Simulation summary

With SevenNet-0 (machine-learned potential), we obtain for monoclinic PbZrSr<sub>2</sub>O<sub>6</sub> (#12) a volume of 14.9 Å³/atom.